1. IrNiSi4 (space group R-3m), +1.6% uniaxial strain along [0001]: WC DOS within ~0.2 eV of EF 0.217 states/eV per atom
2. VNb2Ta2N5 (space group P-6m2): PBEsol DOS within ~0.2 eV of EF 0.105 states/eV per atom
3. Nb2La2BaO9 (space group I4/mmm): HSE06+D3(BJ) photon energy at which the absorption coefficient reaches 10 μm⁻¹ 4.316 eV, reflectivity at 589 nm 14.62 %, optical constant n at 589 nm 2.238, optical constant k at λ = 589 nm 0.000, optical constant n at 193 nm 2.459, optical constant k at λ = 193 nm 1.145
4. Sc4Ru2NiGa (space group R-3m): SevenNet-0 (machine-learned potential) volume per atom 16.8 Å^3/atom